{"formula": "pair of neutral Ca and Tl atoms in vacuum", "case": "lowest electronic state found, relative to the separate atoms", "xc": "scalar-relativistic MP2", "remark": "not checked against measurements", "interaction energy (0.9 Å apart) [eV]": 280.6}
{"formula": "an isolated pair of neutral Cl and Hf atoms", "case": "lowest electronic state found, relative to the separate atoms", "xc": "scalar-relativistic PBE0", "remark": "not checked against measurements", "interaction energy (0.3 Å apart) [eV]": 7156.9, "interaction energy (0.35 Å apart) [eV]": 4777.0, "interaction energy (0.4 Å apart) [eV]": 3306.7, "interaction energy (0.45 Å apart) [eV]": 2330.7, "interaction energy (0.5 Å apart) [eV]": 1666.1, "interaction energy (0.6 Å apart) [eV]": 905.9}
{"formula": "an isolated pair of neutral Fe and Rh atoms", "case": "lowest electronic state found, relative to the separate atoms", "xc": "scalar-relativistic PBE0", "remark": "not checked against measurements", "interaction energy (0.6 Å apart) [eV]": 1004.3, "interaction energy (0.7 Å apart) [eV]": 541.7, "interaction energy (0.8 Å apart) [eV]": 305.8, "interaction energy (0.9 Å apart) [eV]": 179.3, "interaction energy (1 Å apart) [eV]": 106.8, "interaction energy (1.1 Å apart) [eV]": 63.46}
{"formula": "pair of neutral F and K atoms in vacuum", "case": "lowest electronic state found, relative to the separate atoms", "xc": "scalar-relativistic PBE0", "remark": "not checked against measurements", "interaction energy (0.9 Å apart) [eV]": 50.08, "interaction energy (1 Å apart) [eV]": 31.26, "interaction energy (1.1 Å apart) [eV]": 20.08, "interaction energy (1.2 Å apart) [eV]": 12.75, "interaction energy (1.3 Å apart) [eV]": 7.394, "interaction energy (1.4 Å apart) [eV]": 3.352}
{"formula": "pair of neutral Ti and Cd atoms in vacuum", "case": "lowest electronic state found, relative to the separate atoms", "xc": "scalar-relativistic PBE0", "remark": "not checked against measurements", "interaction energy (0.3 Å apart) [eV]": 7053.0, "interaction energy (0.35 Å apart) [eV]": 4744.9, "interaction energy (0.4 Å apart) [eV]": 3322.0, "interaction energy (0.45 Å apart) [eV]": 2397.8, "interaction energy (0.5 Å apart) [eV]": 1779.4, "interaction energy (0.6 Å apart) [eV]": 1011.6}
{"formula": "pair of neutral Ca and Ba atoms in vacuum", "case": "lowest electronic state found, relative to the separate atoms", "xc": "scalar-relativistic Hartree-Fock", "remark": "not checked against measurements", "interaction energy (2.2 Å apart) [eV]": 5.798, "interaction energy (2.4 Å apart) [eV]": 3.638, "interaction energy (2.6 Å apart) [eV]": 2.410, "interaction energy (2.8 Å apart) [eV]": 1.667, "interaction energy (3 Å apart) [eV]": 1.204, "interaction energy (3.25 Å apart) [eV]": 0.671}
{"formula": "pair of neutral Ne and Ta atoms in vacuum", "case": "lowest electronic state found, relative to the separate atoms", "xc": "scalar-relativistic CCSD(T)", "remark": "not checked against measurements; lacks spin-orbit coupling, which matters here", "interaction energy (1.4 Å apart) [eV]": 13.62, "interaction energy (1.5 Å apart) [eV]": 8.786, "interaction energy (1.6 Å apart) [eV]": 5.746, "interaction energy (1.8 Å apart) [eV]": 2.522, "interaction energy (2 Å apart) [eV]": 1.171, "interaction energy (2.2 Å apart) [eV]": 0.628}
{"formula": "pair of neutral Nb and Sn atoms in vacuum", "case": "lowest electronic state found, relative to the separate atoms", "xc": "scalar-relativistic LDA", "remark": "not checked against measurements", "interaction energy (0.35 Å apart) [eV]": 8142.1, "interaction energy (0.4 Å apart) [eV]": 5582.7, "interaction energy (0.45 Å apart) [eV]": 3978.6, "interaction energy (0.5 Å apart) [eV]": 2942.7, "interaction energy (0.6 Å apart) [eV]": 1694.6, "interaction energy (0.7 Å apart) [eV]": 994.3}